Computed values

Task: estimate the r2SCAN+rVV10 result for the band of the C-C stretch of CH3 bonded to C (one mode per cell) at the reacting site after the step Hf(NEtMe)4 → Hf(NEtMe)3* + NEtMe* on pristine Si(100) in the p(2×2) asymmetric-dimer structure (in-plane cell area of 1.2 nm²) (remark: the product may have lower forms).
Answer: mean length of the stretching bonds 1.520 Å, Cartesian force constant between the bond's two atoms (along the bond) 18.3 eV/Å² and share of the named motion in the band 29 %

Q: What does r2SCAN+rVV10 give for YAlO$_3$ in the hexagonal 4H structure (P31c symmetry, under stress-free conditions) (remark: not checked against measurements; the 4H hexagonal cell's phonons weren't tested)?
A: The shortest lattice constant is 5.267 Å, the middle lattice constant is 5.267 Å, the longest lattice constant is 8.970 Å, the volume per formula unit is 53.88 Å³ and the largest displacement from an ideal site is 0.69 Å.

Task: estimate the rev-vdW-DF2 result for Ni(CH2CHCH2)2 adsorbed on Al/Ni-terminated NiAl(110).
Answer: zero-point energy change on adsorption -0.04 eV, net Bader charge on the adsorbate -1.30 e, work function change on adsorption (one adsorbate per 0.94 nm²) -0.74 eV and highest harmonic wavenumber of the adsorbate 3120 cm-1

Task: estimate the LAK on r2SCAN geometries result for a Zn atom (neighbours O at 1.84, 1.87 and 1.91 Å; nearest metal Zn at 3.02 Å; 3.52 Å from the defect) at interstitial H (charge +1; as a hydroxyl; nearest metals Zn at 2.3 Å, Zn at 2.5 Å, In at 2.6 Å, Zn at 2.9 Å and In at 2.9 Å) in non-crystalline In-Zn oxide of metal composition In:Zn = 1:1 (remark: such values missed their lab check; a learned potential made the glass).
Answer: quadrupole coupling C_Q of ⁶⁷Zn 52.7 MHz and field-gradient asymmetry η 0.40

Q: What does rev-vdW-DF2 give for the reaction NHNH* → NHN* + H* on Hf/N-terminated HfN(100) (remark: this method missed its lab check; the program warned about an electronic state)?
A: The activation barrier from the adsorbed reactant is 1.30 eV and the energy of the transition state relative to the gas-phase reactant is -1.77 eV.

Q: What does DD-r2SCAN give for the H–O complex (H$_\text{i}$–O$_\text{i}$) in ferroelectric orthorhombic HfO$_2$ (most favourable atomic arrangement for each defect charge) (remark: not checked against measurements)?
A: The transition level above valence band (+1/-1) is 2.33 eV, the pressure coefficient of the transition level's height above the valence band (+1/-1) is 4 meV/GPa and the pressure coefficient of the transition level's depth below the conduction band (+1/-1) is 7 meV/GPa.

Task: estimate the PBEsol + a wind-force scattering model result for a single Al self-diffusion hop by the vacancy mechanism in CuAl intermetallic [C2/m] (2.9 Å hop, Δr = (0.25, 0, 0.01) in fractional coordinates of the cell with β = 125°, from the Al 4i site (NN Cu, 2.50 Å) to a symmetry-equivalent site) (remark: the same calculation in r2SCAN missed its lab check).
Answer: electron-wind coefficient K, the wind's effective charge times the resistivity (negative if pushed along the electron flow) (current along the jump) -60 μΩ cm

Q: What does r2SCAN give for shear displacement of 1/6[11$\bar{2}$] across the (111) slip plane in Au [Fm$\bar{3}$m] (3% compressive strain normal to the plane, including the work done against the constant normal stress)?
A: The slip vector length is 1.684 Å.

Q: What does r2SCAN give for the Σ25 (430)[001] symmetric tilt grain boundary in CsCl-type RuAl (remark: not checked against measurements; may depend on the cell's size)?
A: The work of separation is 3.68 J/m².

Task: estimate the r2SCAN-D4//PBE0-D3(BJ) result for the gas-phase reaction MoOBr4 + H2 → Mo(O)HBr3 + HBr (remark: not checked against measurements).
Answer: activation enthalpy at 298 K (one step, from separated reactants) 112.9 kJ/mol

Q: What does optB88-vdW//rev-vdW-DF2 give for the reaction Ir(C2H4)2(Cp)* + H* → Ir(C2H4)2* + CpH* on Si-terminated IrSi(011) (axes b < a < c) (remark: this method puts whole depositions too far uphill; an adsorbed state has a lower form, perhaps behind a barrier)?
A: The reaction energy (each species adsorbed separately) is -2.17 eV.

Q: What does PBE0-D3(BJ)//ωB97X-D3(BJ) give for the reactant complex of the gas-phase reaction Si(OCH3)3(CH2CH2CH3) + Si(O)(OSiH3)2 → Si(OCH3)(OSiH3)2(OSi(OCH3)2(CH2CH2CH3)) (singlet; second reactant: a molecular model of a silanone, which is an Si=O; surface modeled: silica) (remark: not checked against measurements)?
A: The enthalpy at 298 K relative to the separated reactants is -142.4 kJ/mol.